With r2SCAN meta-GGA, we obtain for RuIr8 in I4/mmm a shear modulus of 244 GPa and a Young's modulus of 603 GPa.
Calculations on the (110) face of CeHfO4 in I4_1/a with r2SCAN meta-GGA yield a surface energy of 1.2 J/m2.
With r2SCAN meta-GGA, we obtain for the (02-1) face of Cs4F7Ga2H4NO2 in P1 a surface energy of 0.2 J/m2.
Calculations on Ba2BeN2O2Si in C2 with r2SCAN+rVV10 yield a formation energy of -2.2 eV/atom.
With r2SCAN+U+rVV10, we obtain for CuSi2O5 in Pnma a density of 3.57 g/cm³ and an energy above competing phases of 62 meV/atom.
With r2SCAN meta-GGA, we obtain for wurtzite-kesterite Ag2S4SiZn a bulk modulus of 67 GPa.
Calculations on the (103) face of BaInPdPtTl in P4/nmm with r2SCAN meta-GGA yield a surface energy of 0.7 J/m2.
With r2SCAN+U, we obtain for Ni6PtO8 in Fm-3m a bulk modulus of 177 GPa.
With r2SCAN meta-GGA, we obtain for the (310) face of α2-Au3Zn a work function of 5.0 eV.
With DD-RSH-CAM with spin-orbit coupling, we obtain for Ag2CuO4P in P1 a calculated excess of the least direct gap over the band gap by DD-RSH-CAM of 0.54 eV.
With r2SCAN+rVV10, we obtain for the (010) face of AuHgITe in Pmma a surface energy of 0.2 J/m2.
With r2SCAN meta-GGA, we obtain for the (110) face of Ca3CdO4 in Pm-3m a surface energy of 1.1 J/m2.
With r2SCAN+rVV10, we obtain for Ca9(OH)16Te·H2O in Cm a density of 2.45 g/cm³ and a cohesive energy of 4.46 eV/atom.
With r2SCAN+rVV10, we obtain for Tl4SeCl2 in I-42d a bulk modulus of 26 GPa.
Calculations on O19Sb6Sr4 in I23 with r2SCAN+rVV10 yield a formation energy of -2.2 eV/atom.
Calculations on interstitial H in FeAl in R-3m with r2SCAN meta-GGA yield a binding energy of one added H atom of -0.41 eV, a volume that one added H atom takes up of 1.0 Å³, a change of the cell's net moment with one H atom added of -0.90 μB and a net moment lost on adding one H atom of 0.90 μB.
Calculations on Nb5Pb2Te2 in I4/mmm with r2SCAN+rVV10 yield a volume of 23 Å³/atom.
Calculations on the (101) face of GaGeNb in Fdd2 with r2SCAN meta-GGA yield a surface energy of 1.7 J/m2.
With r2SCAN meta-GGA, we obtain for AlCo2Fe4Mn in Pmma a bulk modulus of 158 GPa.
Calculations on GdLuSiO5 in P21/c with r2SCAN meta-GGA (remark: the magnetic order is undecided) yield a magnetic moment of 0.0 μB/atom.
With r2SCAN+rVV10, we obtain for Cl15K16NaO8Rb16 in P2 a bulk modulus of 18 GPa.
Calculations on Hf3NRe3 in Fd-3m with r2SCAN meta-GGA yield a formation energy of -0.9 eV/atom.
With r2SCAN meta-GGA, we obtain for the (0001) face of HfSe in P-6m2 a work function of 4.9 eV.
With r2SCAN+rVV10, we obtain for GaAlSe3 in Cc a formation energy of -0.8 eV/atom.